We ran r2SCAN on InAlTe3 (Cc) and found that its electron-phonon coupling λ with 0.05 electrons per atom in r2SCAN is 1.662, its logarithmic mean energy of the phonons that couple with 0.05 electrons per atom in r2SCAN is 4.7 meV, its superconducting temperature by anisotropic theory with 0.05 electrons per atom in r2SCAN is 7.6 K and its superconducting temperature with 0.05 electrons per atom in r2SCAN is 7.5 K. When Ba2Ta2O7 (Cmcm) is calculated with r2SCAN, the electron-phonon coupling λ with 0.05 electrons per atom in r2SCAN is 0.337, the logarithmic mean energy of the phonons that couple with 0.05 electrons per atom in r2SCAN is 24.3 meV, the superconducting temperature by anisotropic theory with 0.05 electrons per atom in r2SCAN is 0.7 K and the superconducting temperature with 0.05 electrons per atom in r2SCAN is 0.3 K. We ran r2SCAN on silver plumbite (Ag2PbO2) (C2/c) and found that its electron-phonon coupling λ with 0.05 electrons per atom in r2SCAN is 0.495, its logarithmic mean energy of the phonons that couple with 0.05 electrons per atom in r2SCAN is 16.5 meV, its superconducting temperature by anisotropic theory with 0.05 electrons per atom in r2SCAN is 1.8 K and its superconducting temperature with 0.05 electrons per atom in r2SCAN is 1.7 K. When Bi2SnTe4 (R-3m) is calculated with r2SCAN (remark: the doped crystal may be unstable), the electron-phonon coupling λ with 0.05 electrons per atom in r2SCAN is 0.75, the logarithmic mean energy of the phonons that couple with 0.05 electrons per atom in r2SCAN is 3.4 meV, the superconducting temperature by anisotropic theory with 0.05 electrons per atom in r2SCAN is 1.8 K and the superconducting temperature with 0.05 electrons per atom in r2SCAN is 1.8 K. When HgGaON (Pca21) is calculated with r2SCAN, the electron-phonon coupling λ with 0.05 electrons per atom in r2SCAN is 0.453, the logarithmic mean energy of the phonons that couple with 0.05 electrons per atom in r2SCAN is 12.8 meV, the superconducting temperature by anisotropic theory with 0.05 electrons per atom in r2SCAN is 0.9 K and the superconducting temperature with 0.05 electrons per atom in r2SCAN is 0.9 K. When SbSiTe3 (R-3) is calculated with r2SCAN, the electron-phonon coupling λ with 0.05 electrons per atom in r2SCAN is 1.29, the logarithmic mean energy of the phonons that couple with 0.05 electrons per atom in r2SCAN is 7.1 meV, the superconducting temperature by anisotropic theory with 0.05 electrons per atom in r2SCAN is 8.8 K and the superconducting temperature with 0.05 electrons per atom in r2SCAN is 8.5 K.